At the r2SCAN level, orthorhombic GaLa<sub>2</sub>Si<sub>2</sub> (space group Immm) shows a ρ(300 K) of 64.4 micro-ohm cm.
At the r2SCAN level, CaTi2Ir2 (space group I4/mmm) shows a ρ(300 K) of 35.8 micro-ohm cm.
At the PBEsol level, orthorhombic MoW<sub>2</sub>Si (space group Ama2) (on the lattice of V2MoSi) shows a ρ(300 K) of 9.1 micro-ohm cm.
According to PBEsol, tetragonal Lu<sub>2</sub>S (space group P4/nmm) has a ρ(300 K) of 53.7 micro-ohm cm.
At the PBEsol level, Sr2TiAlO6 (space group Fm-3m) (on the lattice of Sr2ZrAlO6) shows a ρ(300 K) of 47.7 micro-ohm cm.
At the PBEsol level, D019 Ir<sub>3</sub>W shows a ρ(300 K) of 16.3 micro-ohm cm.
At the r2SCAN level, orthorhombic TaTiB<sub>2</sub> (space group Amm2) shows a ρ(300 K) of 12.0 micro-ohm cm.
At the PBEsol level, hexagonal Zn<sub>2</sub>Zr (space group P-62m) (remark: doubtful) shows a ρ(300 K) of 80.3 micro-ohm cm.
According to PBEsol, ScAg2In (space group Fm-3m) has a ρ(300 K) of 19.4 micro-ohm cm.
According to PBEsol, tetragonal In<sub>5</sub>CuZr (space group P4/mmm) has a ρ(300 K) of 36.0 micro-ohm cm.
According to r2SCAN, orthorhombic Mo<sub>2</sub>VNb (space group Imm2) has a ρ(300 K) of 7.6 micro-ohm cm.
At the PBEsol level, NbRuIr2 (space group P4/mmm) shows a ρ(300 K) of 9.2 micro-ohm cm.